First-principles data

Formula, Symmetry, Method, Remark, ω_max(Γ) [1/cm]
Fe2Rh3Ge, P-3m1, SevenNet-l3i5 (machine-learned potential), without LO-TO splitting, 232